{"compound": "IrNb2V", "space_group": "Ama2, #40", "method": "DFT-r2SCAN", "hyperbolic bandwidth [eV]": 0.00, "avg. Im ε_inter for λ from 800 to 2500 nm": 63}
{"compound": "In3Pd4Sr2Zn", "space_group": "P-4m2, #115", "method": "DFT-r2SCAN", "hyperbolic bandwidth [eV]": 0.00, "avg. Im ε_inter for λ from 800 to 2500 nm": 35}
{"compound": "AgAlCa2", "space_group": "P4/mmm, #123", "method": "DFT-r2SCAN", "hyperbolic bandwidth [eV]": 0.00, "avg. Im ε_inter for λ from 800 to 2500 nm": 13}
{"compound": "P2PdRhSr", "space_group": "I-4m2, #119", "method": "DFT-r2SCAN", "hyperbolic bandwidth [eV]": 0.00, "avg. Im ε_inter for λ from 800 to 2500 nm": 25}
{"compound": "SrNi2In", "space_group": "R-3m", "method": "DFT-r2SCAN", "hyperbolic bandwidth [eV]": 0.18, "avg. Im ε_inter for λ from 800 to 2500 nm": 12}
{"compound": "TiCuZn", "space_group": "P4/nmm", "method": "DFT-r2SCAN", "hyperbolic bandwidth [eV]": 0.00, "avg. Im ε_inter for λ from 800 to 2500 nm": 36}
{"compound": "Ca3Rh7Zn2", "space_group": "R-3m, #166", "method": "DFT-r2SCAN", "hyperbolic bandwidth [eV]": 0.00, "avg. Im ε_inter for λ from 800 to 2500 nm": 59}
{"compound": "Ni5ZnB2", "space_group": "Immm", "method": "DFT-r2SCAN", "hyperbolic bandwidth [eV]": 0.00, "avg. Im ε_inter for λ from 800 to 2500 nm": 51}
{"compound": "Sc5Mg2Pd2In", "space_group": "P4/mbm", "method": "DFT-r2SCAN", "hyperbolic bandwidth [eV]": 0.00, "avg. Im ε_inter for λ from 800 to 2500 nm": 34}
{"compound": "Pd5Sb2Te2", "space_group": "C2/m, #12", "method": "DFT-r2SCAN", "hyperbolic bandwidth [eV]": 0.00, "avg. Im ε_inter for λ from 800 to 2500 nm": 52}
{"compound": "AlCuSr", "space_group": "P4/nmm, #129", "method": "DFT-r2SCAN", "hyperbolic bandwidth [eV]": 0.00, "avg. Im ε_inter for λ from 800 to 2500 nm": 19}
{"compound": "BaIn4Sn2", "space_group": "P42/mnm, #136", "method": "DFT-r2SCAN", "hyperbolic bandwidth [eV]": 0.00, "avg. Im ε_inter for λ from 800 to 2500 nm": 69}
{"compound": "AlAu2GaLa", "space_group": "I-4m2, #119", "method": "DFT-r2SCAN", "hyperbolic bandwidth [eV]": 0.00, "avg. Im ε_inter for λ from 800 to 2500 nm": 27}
{"compound": "Ag3BaGa", "space_group": "Imma, #74", "method": "DFT-r2SCAN", "hyperbolic bandwidth [eV]": 0.00, "avg. Im ε_inter for λ from 800 to 2500 nm": 35}
{"compound": "LaNi4Zn8", "space_group": "I4/mmm, #139", "method": "DFT-r2SCAN", "hyperbolic bandwidth [eV]": 0.00, "avg. Im ε_inter for λ from 800 to 2500 nm": 34}
{"compound": "Au4Ga2La3", "space_group": "C2/m, #12", "method": "DFT-r2SCAN", "hyperbolic bandwidth [eV]": 0.00, "avg. Im ε_inter for λ from 800 to 2500 nm": 39}
{"compound": "Ba2Pd2Zn15", "space_group": "R-3m", "method": "DFT-r2SCAN", "hyperbolic bandwidth [eV]": 0.00, "avg. Im ε_inter for λ from 800 to 2500 nm": 61}
{"compound": "RhPdZnSn", "space_group": "I-4m2", "method": "DFT-r2SCAN", "hyperbolic bandwidth [eV]": 0.00, "avg. Im ε_inter for λ from 800 to 2500 nm": 15}
{"compound": "Mg4PtRh", "space_group": "C2/m, #12", "method": "DFT-r2SCAN", "hyperbolic bandwidth [eV]": 0.00, "avg. Im ε_inter for λ from 800 to 2500 nm": 35}
{"compound": "BaCuGa6", "space_group": "P4/mmm, #123", "method": "DFT-r2SCAN", "hyperbolic bandwidth [eV]": 0.00, "avg. Im ε_inter for λ from 800 to 2500 nm": 38}
{"compound": "AsCTa3", "space_group": "Cmcm, #63", "method": "DFT-r2SCAN", "hyperbolic bandwidth [eV]": 0.00, "avg. Im ε_inter for λ from 800 to 2500 nm": 42}
{"compound": "GaPd2Sc2", "space_group": "Immm, #71", "method": "DFT-r2SCAN", "hyperbolic bandwidth [eV]": 0.00, "avg. Im ε_inter for λ from 800 to 2500 nm": 27}
{"compound": "AsSb3", "space_group": "Pmm2, #25", "method": "r²SCAN+rVV10", "hyperbolic bandwidth [eV]": 0.23, "avg. Im ε_inter for λ from 800 to 2500 nm": 63}
{"compound": "AgAuMg4Pd2", "space_group": "R-3m, #166", "method": "DFT-r2SCAN", "hyperbolic bandwidth [eV]": 0.00, "avg. Im ε_inter for λ from 800 to 2500 nm": 18}
{"compound": "N4PdZr6", "space_group": "Cmcm, #63", "method": "DFT-r2SCAN", "hyperbolic bandwidth [eV]": 0.00, "avg. Im ε_inter for λ from 800 to 2500 nm": 44}
{"compound": "Al3Cu2FeTi3", "space_group": "P-62m, #189", "method": "DFT-r2SCAN", "hyperbolic bandwidth [eV]": 0.00, "avg. Im ε_inter for λ from 800 to 2500 nm": 37}
{"compound": "LaScAu2", "space_group": "P4/mmm", "method": "DFT-r2SCAN", "hyperbolic bandwidth [eV]": 0.00, "avg. Im ε_inter for λ from 800 to 2500 nm": 33}
{"compound": "AuBe3Rh2", "space_group": "P4/mmm, #123", "method": "DFT-r2SCAN", "hyperbolic bandwidth [eV]": 0.00, "avg. Im ε_inter for λ from 800 to 2500 nm": 31}
{"compound": "Cu6GaSn", "space_group": "P-6m2, #187", "method": "DFT-r2SCAN", "hyperbolic bandwidth [eV]": 0.00, "avg. Im ε_inter for λ from 800 to 2500 nm": 17}
{"compound": "Zr6PtAs2", "space_group": "P-62m", "method": "DFT-r2SCAN", "hyperbolic bandwidth [eV]": 0.00, "avg. Im ε_inter for λ from 800 to 2500 nm": 38}
{"compound": "In2IrMg4Pd", "space_group": "P-6m2, #187", "method": "DFT-r2SCAN", "hyperbolic bandwidth [eV]": 0.00, "avg. Im ε_inter for λ from 800 to 2500 nm": 22}
{"compound": "MgPt5Sc4", "space_group": "P4/mmm, #123", "method": "DFT-r2SCAN", "hyperbolic bandwidth [eV]": 0.00, "avg. Im ε_inter for λ from 800 to 2500 nm": 20}